{"formula": "CuCo2NbTa2", "sg": "No. 139", "xc": "BEEF-vdW", "remark": "doubtful: it includes the strain energy of another functional's geometry", "E_f [eV/atom]": 0.01}
{"formula": "PbScBa6O2", "sg": "No. 225", "xc": "MACE-MPA-0 (machine-learned potential)", "E_f [eV/atom]": -1.05}
{"formula": "Ag4ScY", "sg": "No. 65", "xc": "HSE06", "remark": "doubtful: it includes the strain energy of another functional's geometry", "E_f [eV/atom]": -0.32}
{"formula": "MgTi2Sn", "sg": "P4/mmm", "xc": "r2SCAN-L", "E_f [eV/atom]": -0.17}
{"formula": "TaZr2Se2S3Te", "sg": "No. 8", "xc": "HSE06+D3(BJ)", "E_f [eV/atom]": -1.37}
{"formula": "Al2Ti8C3N3", "sg": "No. 164", "xc": "PET-OMat-S (machine-learned potential)", "E_f [eV/atom]": -1.16}
{"formula": "KRbAl2As2O", "sg": "P-1", "xc": "PBEsol", "E_f [eV/atom]": -1.14}
{"formula": "Cd2Ge2PBiAs2", "sg": "No. 5", "xc": "AM05", "remark": "doubtful: it includes the strain energy of another functional's geometry", "E_f [eV/atom]": 0.03}